Crystal & Space group & System & Method & Remark & Result \\
\hline
Sn4Cu3AgNi8 & P4/mmm & arsenic dopant on a tin site (next to 4 Ag, 2 Cu and 8 Ni), 1 out of 8 & LDA & - & DOS within ~0.4 eV of EF 0.591 states/eV per atom \\
TiHfGe & P4/nmm & zirconium dopant on a hafnium site, 1 out of 8 & PBEsol & - & DOS within ~0.4 eV of EF 0.768 states/eV per atom \\
AlZnCuNi & P4mm & - & PBEsol & - & DOS within ~0.4 eV of EF 0.349 states/eV per atom \\
A15 Nb3Si & Pm-3n & Ca substituting for Nb, 1 in 24 & vdW-DF3-opt1 & - & DOS within ~0.4 eV of EF 0.993 states/eV per atom \\
Y4CuSn8 & Pmm2 & Lu substituting for Y (site 2 of 4), 1 in 8 & SG4 & doubtful & DOS within ~0.4 eV of EF 0.373 states/eV per atom \\
BaYCu2Ge2 & P-3m1 & - & r2SCAN & - & DOS within ~0.4 eV of EF 0.404 states/eV per atom \\
Rh7Ni2 & P-31m & Co substituting for Ni, 1 in 6 & r2SCAN & - & DOS within ~0.4 eV of EF 1.294 states/eV per atom; spin polarisation near the Fermi level -1.25 %; net spin magnetic moment per cell 14.88 μB; max. atomic spin moment ms 2.252 μB \\
Al4NiPt4Ru3 & Cm & copper dopant on a platinum site (next to 3 Al and 5 Ru), 1 out of 12 & HSE06 & - & DOS within ~0.4 eV of EF 0.469 states/eV per atom \\
Bi2InAu3 & Cmcm & - & GAM & - & DOS within ~0.4 eV of EF 0.374 states/eV per atom \\
Ti5Zr2HfN4 & Pmm2 & niobium dopant on a titanium site (site 4 of 4), 1 out of 15 & SCAN+rVV10 & - & DOS within ~0.4 eV of EF 0.479 states/eV per atom \\
Al2ZnCu4Sc & P4/mmm & tin dopant on an aluminum site (8-fold site), 1 out of 8 & HSE06 & doubtful: it relaxed to a cell whose proportions differ from the given one's by over 8% & DOS within ~0.4 eV of EF 0.259 states/eV per atom \\
SnW2TaS8 & - & freestanding sheet & LDA & - & DOS within ~0.4 eV of EF 0.312 states/eV per atom \\
RhRu3 & P-6m2 & silver dopant on a ruthenium site (site 3 of 5), 11.1% Ag doping & HSE06 & - & DOS within ~0.4 eV of EF 0.693 states/eV per atom \\
Zr7C2N5 & C2/m & - & r2SCAN & - & DOS within ~0.4 eV of EF 0.267 states/eV per atom \\
NiCaAsN & P4/nmm & barium dopant on a calcium site, 1 out of 8 & r2SCAN & - & DOS within ~0.4 eV of EF 0.380 states/eV per atom \\
Zn3GeSb4 & I-42m & - & r2SCAN+SOC & - & DOS within ~0.4 eV of EF 0.439 states/eV per atom \\